First-principles data

Na2GaAlSi2 [P-6m2] by the learned potential PET-MAD, at its own relaxed structure and not DFT's -> volume per atom (ML potential) 22.65 A^3/atom, MLIP formation energy -0.106 eV/atom, machine-learning force field (MLFF) energy above rival phases 30 meV atom⁻¹